Simulation summary

an O vacancy near the interface of Al2O3 on Al0.25Ga0.75N(0001), 2.9 Å into the amorphous Al2O3 from interface 2, the N face, (000-1), of Al0.25Ga0.75N against Al2O3, at a site bonded to 3 Al by HISS (remark: one site in one model; a metastable level in HSE06; includes a wider rearrangement of the stack; a lower structure may be missing; the same calculation in HSE06 missed its lab check) → ε(+2/+1) − E_VBM, Al₀.₂₅Ga₀.₇₅N 2.72 eV
an N vacancy near the interface of Si3N4 on the polar faces of Al0.25Ga0.75N, 1.8 Å into the amorphous Si3N4 from interface 2, the N face, (000-1), of Al0.25Ga0.75N against Si3N4, at a site bonded to 3 Si by TASK (remark: one site in one model; a metastable level in HSE06; the glass itself may hold the carrier; the carrier is trapped on other atoms nearby; the same calculation in HSE06 missed its lab check) → ε(+1/0) − E_VBM, Al₀.₂₅Ga₀.₇₅N 3.25 eV
N vacancy near the pseudomorphic Al₀.₂₅Ga₀.₇₅N/GaN(0001) interface, 6.2 Å into the GaN from interface 2, the N face, (000-1), of GaN against Al0.25Ga0.75N, at a site bonded to 4 Ga by HSE06 (remark: one site in one model; a metastable level; this method missed its lab check) → ε(+2/+1) − E_VBM, Al₀.₂₅Ga₀.₇₅N 0.57 eV, Ec − E(+2/+1), Al₀.₂₅Ga₀.₇₅N 3.14 eV
an N dangling bond (backed by three Ga) with added H near the interface of SiO2 on the polar faces of Al0.25Ga0.75N, 1.1 Å into the Al0.25Ga0.75N from interface 2, the N face, (000-1), of Al0.25Ga0.75N against SiO2 by TASK (remark: one site in one model; one charge is only metastable; a lower structure may be missing; the same calculation in HSE06 missed its lab check) → ε(+2/+1) − E_VBM, Al₀.₂₅Ga₀.₇₅N -1.16 eV, ε(+1/0) − E_VBM, Al₀.₂₅Ga₀.₇₅N -0.20 eV